Computed values

Formula; Space group; Functional; Result
C6H6Cl2KNO3S; P21/c; r2SCAN+rVV10; "electron mass (along c) 2.0 m_e; electron mass (along b) 2.9 m_e"
CsLaTeCl2; Cmcm; r2SCAN+rVV10; "electron mass (along a) 0.29 m_e; electron mass (along c) 0.30 m_e"
monoclinic C8H4N8; No. 4; r2SCAN+rVV10; "electron mass (at 22° from a) 9.9 m_e; electron mass (along b) 11 m_e; electron mass (along [101]) 18 m_e"
triclinic C13H11N3O2; No. 2; r2SCAN+rVV10; "electron mass (at 20° from c) 1.8 m_e; electron mass (at 7° from a) 2.9 m_e; electron mass (at 2° from the normal to the ac plane) 26 m_e"
BaSrMgSi2O7; P21; r²SCAN; "electron mass (along b) 0.45 m_e; electron mass (at 5° from the normal to the ab plane) 0.46 m_e; electron mass (at 5° from a) 0.51 m_e"
monoclinic CuVO(SeO3)2; No. 14; r2SCAN+rVV10; electron mass (along c) 4.8 m_e
RbMg4Sb3; P4/mmm; r2SCAN+rVV10; "electron mass (in the ab plane) 0.33 m_e; electron mass (along c) 0.59 m_e"
BaAg2CrS4; I222; r²SCAN; "electron mass (along b) 1.6 m_e; electron mass (along a) 3.0 m_e; electron mass (along c) 4.6 m_e"
triclinic Ba2Mg7F18; No. 2; r²SCAN; "electron mass (at 12° from [11−1]) 0.51 m_e; electron mass (across that direction) 0.52 m_e"
NaSn(BF4)F2; P1; r²SCAN; "electron mass (at 12° from [10−1]) 0.91 m_e; electron mass (at 7° from [110]) 1.3 m_e; electron mass (at 20° from [01−1]) 1.7 m_e"
MgHgSe2; P21/m; r2SCAN+rVV10; "electron mass (at 18° from [10−1]) 0.073 m_e; electron mass (at 13° from [101]) 0.11 m_e; electron mass (along b) 0.35 m_e"
monoclinic Ba4RhAsI2; No. 10; r2SCAN+rVV10; "electron mass (along [101]) 0.33 m_e; electron mass (along b) 0.48 m_e; electron mass (at 4° from [10−1]) 9.9 m_e"
orthorhombic Pb6LaO7Br; No. 63; r2SCAN+rVV10; "electron mass (along c) 0.34 m_e; electron mass (along a) 0.36 m_e; electron mass (along b) 0.49 m_e"
Ca3In2Cl8; C2/m; r2SCAN+rVV10; "electron mass (along b) 2.0 m_e; electron mass (at 5° from c) 2.0 m_e; electron mass (at 5° from the normal to the bc plane) 4.2 m_e"
triclinic MnGa2TeSe3; No. 1; r2SCAN+rVV10; "electron mass (at 20° from b) 0.97 m_e; electron mass (at 13° from [10−1]) 1.1 m_e; electron mass (at 19° from [101]) 1.4 m_e"
trigonal ordered Rb0.5K0.5NaO; No. 164; r²SCAN; "electron mass (in the ab plane) 0.41 m_e; electron mass (along c) 0.33 m_e"
monoclinic Rb3Sr2NpTe6; No. 12; r2SCAN+rVV10; "electron mass (along a) 0.75 m_e; electron mass (along b) 6.4 m_e"
Ce2MnO2S2; C2/m; r²SCAN; "electron mass (along b) 0.96 m_e; electron mass (at 14° from the normal to the bc plane) 2.0 m_e; electron mass (at 14° from c) 2.4 m_e"
triclinic Li3Cr2TiO6; No. 2; r2SCAN+U; "electron mass (along a) 0.99 m_e; electron mass (along b) 2.7 m_e"
CoSCl; C2/m; r2SCAN+rVV10; "electron mass (at 5° from c) 0.47 m_e; electron mass (along b) 1.0 m_e; electron mass (at 5° from the normal to the bc plane) 2.4 m_e"
Li2PbSiSeS3; Cm; r²SCAN; "electron mass (at 20° from the normal to the ab plane) 0.32 m_e; electron mass (along b) 0.48 m_e; electron mass (at 20° from a) 1.1 m_e"
triclinic KCu2VCl8; No. 2; r2SCAN+rVV10; electron mass (along a) 2.2 m_e
Ba2GeSe4; P21/m; r2SCAN+rVV10; "electron mass (along b) 0.32 m_e; electron mass (at 24° from c) 0.52 m_e; electron mass (at 24° from the normal to the bc plane) 1.8 m_e"
tetragonal FrYSe4; No. 125; r2SCAN+rVV10; "electron mass (in the ab plane) 0.36 m_e; electron mass (along c) 2.3 m_e"